crystal	case	theory	remark	-1/-2 trap level above the silicon valence band edge [eV]
near-interface Si vacancy in SiO2/Si(110)	6.7 Å into the Si from interface 1, Si coordination 4	TASK	one site in one model; a nearby site is lower; a lower state of another sort isn't counted; the same calculation in HSE06 missed its lab check	0.64